compound, space group, method, result
NpSb2O6, C2/m, r²SCAN+rVV10 shifted to the HSE06 gap, "refractive index (589 nm, nearly ⊥ ab plane) 2.31; refractive index for 589 nm light polarised at an angle of 3° to the a-axis 2.39; RI at 589 nm (along b) 2.53"
K3Dy2BiTe6, C2/m, r²SCAN+rVV10 shifted to the HSE06 gap, refractive index at 589 nm normal to the ab plane 2.80; RI at 589 nm (along b) 3.18; refractive index for 589 nm light polarised parallel to the a-axis 3.18
CaThBr6, C2/m, r²SCAN+rVV10 shifted to the HSE06 gap, RI at 589 nm (along b) 1.88; principal refractive index at 589 nm (axis inclined 39° to c) 1.92; refractive index for 589 nm light polarised at an angle of 22° to the a-axis 1.92
Tl2UBr4F2, C2/m, r²SCAN+U shifted to the HSE06 gap, principal refractive index at 589 nm (axis inclined 43° to c) 1.88; RI at 589 nm (along b) 2.00; refractive index for 589 nm light polarised at an angle of 37° to the a-axis 2.01
RbTbTe4, P4/nbm, r²SCAN+rVV10 shifted to the HSE06 gap, no(589 nm) 4.64; nc(589 nm) 2.59
h-ErMnO3, -, r²SCAN+U shifted to the HSE06 gap, no(589 nm) 2.16; nc(589 nm) 2.21
AlVMoO7, Pnma, r²SCAN shifted to the HSE06 gap, refractive index for 589 nm light polarised parallel to the a-axis 1.97; RI at 589 nm (along b) 2.04; nc(589 nm) 1.99
CoVAsO6, P-31c, r²SCAN+U shifted to the HSE06 gap, no(589 nm) 2.95; nc(589 nm) 2.67
NaCu2PaCl8, P-1, r²SCAN+rVV10 shifted to the HSE06 gap, principal refractive index at 589 nm (axis inclined 45° to c) 0.72; 589 nm refractive index along an indicatrix axis inclined at 36° to b 1.88; refractive index for 589 nm light polarised at an angle of 49° to the a-axis 1.89
BOS, P1, r²SCAN+rVV10 shifted to the HSE06 gap, principal refractive index at 589 nm (axis inclined 39° to c) 1.72; principal refractive index at 589 nm (axis inclined 51° to c) 2.01; refractive index for 589 nm light polarised parallel to the a-axis 2.57
BaPtH4, Immm, r²SCAN shifted to the HSE06 gap, refractive index for 589 nm light polarised parallel to the a-axis 2.32; RI at 589 nm (along b) 2.27; nc(589 nm) 2.17
KNpSnCl6, P-31c, r²SCAN+rVV10 shifted to the HSE06 gap, no(589 nm) 1.81; nc(589 nm) 1.74